Q: What does HSE06 hybrid DFT give for rhombohedral MgZnTiSnO₆ [R3, #146] (remark: doubtful: it includes the strain energy of another functional's geometry)?
A: The energy of mixing from Zn2TiSnO6 and Mg2TiSnO6 in the R3 structure is -8.145 meV/atom.

Q: What does DFT (PBEsol) give for orthorhombic Nb₃CuAu₂Zn₆ [Cmmm, #65] (-3.6% [010] uniaxial strain) (remark: without LO-TO splitting)?
A: The highest zone-center phonon is 242 cm-1.